Calculated properties

WCo3 (100) surface (Pmmn, orthorhombic), 8.1 Å film | DFT-r2SCAN | N(E) within ~0.2 eV of E_F 0.663 states/eV per atom | spin polarization ratio near the Fermi energy -18.07 % | maximum local spin moment 1.479 μ_B
NbWSi2C4 (11-20) surface (P3m1, trigonal), 6.3 Å film | DFT-PBEsol | N(E) within ~0.2 eV of E_F 0.212 states/eV per atom
Zr2NbTe6 (C2/m, monoclinic) | vdW-DF2 | N(E) within ~0.2 eV of E_F 0.645 states/eV per atom
Sc3As2 (010) surface (Pnma, orthorhombic), 3.9 Å film | r2SCAN+D3(BJ) | N(E) within ~0.2 eV of E_F 1.348 states/eV per atom